Calculated properties

Q: What does DFT (r2SCAN) give for the (11-20) facet of rhombohedral lanthanum zinc platinum oxide (La2ZnPtO6) [R-3] (8.5 Å thin film)?
A: The IP is 5.68 eV.

Task: estimate the DFT (LDA) result for the (100) surface of Cd3Zn2S3Se2 [Imm2] (8.1 Å film).
Answer: IP 5.83 eV

Task: estimate the DFT (r2SCAN) result for the (010) facet of orthorhombic rubidium lithium arsenide (Rb2LiAs) [Cmcm] (8.2 Å thin film).
Answer: IP 1.30 eV

Q: What does HSE06@PBE give for a thin (001)-oriented layer of potassium mercury selenide (KHgSe) (≈7-Å-thick layer, indices in the ordered crystal's lattice basis)?
A: The IP is 3.62 eV.

Task: estimate the HISS result for the (100) surface of MgCdS2 [P-4m2] (14.2 Å film).
Answer: IP 7.08 eV

Q: What does HISS give for the (100) facet of monoclinic potassium cadmium tin sulfide (K2CdSnS4) [C2] (10.6 Å thin film)?
A: The IP is 6.74 eV.

Q: What does DFT (LDA) give for the (010) facet of orthorhombic cesium silver vanadium sulfide (Cs2AgVS4) [Fddd] (17.4 Å thin film)?
A: The IP is 4.48 eV.

Task: estimate the DFT (r2SCAN) result for the (110) facet of orthorhombic cesium oxide (CsO) [Cmce] (8.0 Å thin film).
Answer: IP 2.02 eV

Q: What does DFT (r2SCAN) give for a sheet of CuBiSeTe?
A: The IP is 5.12 eV.

Q: What does SOGGA give for a thin (10-10)-oriented layer of magnesium scandium tin oxide (MgSc2SnO6) (≈9-Å-thick layer, indices in the ordered crystal's lattice basis)?
A: The IP is 5.28 eV.

Experimentally, TiO2 (phase not stated) has an ionisation energy of 7.3 eV.
Q: What does hybrid DFT (HSE06) give for baddeleyite-type TiO2(010) [P2_1/c] (7.3 Å thin film)?
A: The IP is 6.69 eV.

Q: What does HSEsol give for a 2D form of ordered NiSe0.5S1.5?
A: The IP is 5.78 eV.

Q: What does DFT (r2SCAN) give for cubic BaSiF6(110) [Fm-3m] (6.0 Å thin film)?
A: The IP is 8.24 eV.

Q: What does DFT (r2SCAN) give for trigonal Ba2Zn2O2SeTe(11-20) [P3m1] (10.5 Å thin film)?
A: The IP is 4.30 eV.

Q: What does DFT (r2SCAN) give for wurtzite-derived BeSiN2(100) (5.0 Å thin film)?
A: The IP is 5.91 eV.

Task: estimate the HSE03 result for the (001) facet of monoclinic francium cadmium iodide (FrCdI3) [C2/m] (12.2 Å thin film).
Answer: IP 6.52 eV

Task: estimate the DFT (PBEsol) result for hexagonal CmCl3(10-10) [P6_3/m] (6.4 Å thin film).
Answer: IP 7.43 eV

Task: estimate the rVV10 result for a 2D form of monoclinic InSbSe [Pm] (layer count 1) (remark: doubtful).
Answer: IP 5.26 eV

Task: estimate the r2SCAN+D4 result for the (100) surface of CdZn2SeTe2 [I-4m2] (6.4 Å film).
Answer: IP 5.37 eV

Q: What does optPBE-vdW give for the (010) surface of BaV2O6 [P21/c] (10.6 Å film)?
A: The IP is 6.58 eV.

Task: estimate the HSEsol result for the (001) facet of tetragonal cesium ruthenium oxide (Cs4RuO4) [I4/m] (11.8 Å thin film) (remark: not the ground state).
Answer: IP 2.90 eV

Task: estimate the hybrid DFT (HSE06) result for tetragonal Cd2SnGeAs4(100) [I-4] (12.0 Å thin film).
Answer: IP 4.99 eV

Task: estimate the DFT (LDA) result for the (101) surface of KTlSe2 [I4/mcm] (13.2 Å film).
Answer: IP 5.13 eV

Task: estimate the BEEF-vdW result for the (100) surface of NaMg2InSe4 [I-42m] (12.5 Å film).
Answer: IP 5.71 eV

Task: estimate the hybrid DFT (HSE06) result for the (001) surface of NaInSi2O6 [C2/c] (10.3 Å film).
Answer: IP 6.74 eV

Task: estimate the DFT (PBEsol) result for rhombohedral Ca4N2BrI(11-20) [R-3m] (9.3 Å thin film).
Answer: IP 3.37 eV

Q: What does DFT (r2SCAN) give for the (001) surface of ScAsSe [Pnma] (9.0 Å film)?
A: The IP is 4.96 eV.

Task: estimate the GAM result for the (110) surface of Mg2SSe [I-42d] (8.2 Å film).
Answer: IP 5.96 eV

Q: What does HSE06+D3(BJ) give for a 2D form of rhombohedral yttrium indium selenide (YInSe3) [R3m] (layer count 1) (remark: doubtful)?
A: The IP is 5.36 eV.

Q: What does DFT (r2SCAN) give for the (100) surface of CsCu5Se3 [Pmma] (9.9 Å film)?
A: The IP is 4.10 eV.

Q: What does DFT (r2SCAN) give for monoclinic MgMnBi2S4Br2(100) [C2/m] (12.5 Å thin film) (remark: not the ground state)?
A: The IP is 4.55 eV.

Q: What does r2SCAN+D3(BJ) give for a 2D form of monoclinic ordered PtSe1.5Te0.5 [Pm] (2 monolayers) (remark: doubtful)?
A: The IP is 4.45 eV.